When zircon-type neodymium chromate(V) is calculated with PBEsol, the crystallographic density Dx is 5.09 g/cm^3 and the density of states at the Fermi level is 0.82 per eV per atom.

When BrGaINa (Cmcm) is calculated with r2SCAN+rVV10, the crystallographic density Dx is 4.20 g/cm^3 and the cohesive energy is 2.76 eV/atom.

We ran PBEsol on LaNi3Zn2 (P6/mmm) and found that its crystallographic density Dx is 8.28 g/cm^3 and its density of states at the Fermi level is 0.47 per eV per atom.

We ran r²SCAN on F2LiNa (R-3m) and found that its crystallographic density Dx is 2.82 g/cm^3, its energy relative to the most stable decomposition products is 42 meV/atom and its cohesive energy is 4.12 eV/atom.

When CsIr2Sb2 (I4/mmm) is calculated with r²SCAN, the crystallographic density Dx is 9.01 g/cm^3, the cohesive energy is 4.40 eV/atom and the density of states at the Fermi level is 0.28 per eV per atom.

When CrOBr (chromium oxybromide) (Pmmn) is calculated with r2SCAN+U+rVV10, the crystallographic density Dx is 4.71 g/cm^3 and the energy relative to the most stable decomposition products is 59 meV/atom.

We ran r²SCAN on KNdO6Ti2 (P4/mmm) and found that its crystallographic density Dx is 4.10 g/cm^3 and its energy relative to the most stable decomposition products is 65 meV/atom.

When Cu2Pt13Zn5 (P2/m) is calculated with r²SCAN, the crystallographic density Dx is 17.20 g/cm^3, the energy relative to the most stable decomposition products is 12 meV/atom, the cohesive energy is 4.82 eV/atom and the density of states at the Fermi level is 0.55 per eV per atom.